Simulation summary

| crystal | symmetry | system | theory | result | measured |
|---|---|---|---|---|---|
| RbTaOIBr₃ | P1, no. 1 | - | r2SCAN+D3(BJ) | mass density 5.107 g/cm3; avg. NN distance rNN 2.493 angstrom; unit-cell edge length a 3.939 angstrom; unit cell dimension b 7.220 angstrom; unit-cell parameter c 8.017 angstrom; mean nearest-neighbor distance dNN(Br) 2.558 angstrom | - |
| CaF2-type nickel disilicide | - | (110) in-plane biaxial strain of -2.25% | DFT (r2SCAN) | mass density 5.008 g/cm3; avg. NN distance rNN 2.294 angstrom; min. Ni–1NN distance 2.294 angstrom; distance from Ni to its farthest first-shell neighbor 2.333 angstrom; out-of-plane strain ε⊥ for the (110) orientation 2.168 % | unstrained NiSi2 (Fm-3m): density 4.83 g/cm³ |
| Sc₂B₂O₄SeS | Cm, no. 8 | - | DFT (r2SCAN) | mass density 2.900 g/cm3; avg. NN distance rNN 1.748 angstrom; unit-cell edge length a 15.73 angstrom; unit cell dimension b 5.165 angstrom; unit-cell parameter c 4.039 angstrom; conventional unit cell angle β 90.42 ° | - |
| PbSn₂ZnSe₃S | Cm, no. 8 | - | DFT (r2SCAN) | mass density 5.750 g/cm3; avg. NN distance rNN 2.576 angstrom; unit-cell edge length a 16.09 angstrom; unit cell dimension b 4.081 angstrom; unit-cell parameter c 7.139 angstrom; conventional unit cell angle β 106.2 ° | - |
| BiAsS3 | Pmn21 | - | r2SCAN+D3(BJ) | mass density 5.260 g/cm3; avg. NN distance rNN 2.444 angstrom; unit-cell edge length a 3.736 angstrom; unit cell dimension b 11.69 angstrom; unit-cell parameter c 10.99 angstrom; average bond length from As to its 3 closest atoms 2.423 angstrom | - |
| RbAsCl₃F | P1, no. 1 | (001) in-plane biaxial strain of -3% | DFT-PBEsol | mass density 2.713 g/cm3; avg. NN distance rNN 2.319 angstrom | - |
| Ba2NiCu | R3m | - | DFT (r2SCAN) | mass density 4.799 g/cm3; avg. NN distance rNN 2.870 angstrom; unit-cell edge length a 4.341 angstrom; unit-cell parameter c 25.25 angstrom; mean bond length between the Ni site and its 3 nearest neighbours 2.506 angstrom | - |
| CaHfP | P4/nmm, no. 129 | - | DFT (r2SCAN) | mass density 6.394 g/cm3; avg. NN distance rNN 2.871 angstrom; unit-cell edge length a 4.089 angstrom; unit-cell parameter c 7.753 angstrom; mean bond length between the Hf site and its 8 nearest neighbours 2.849 angstrom | - |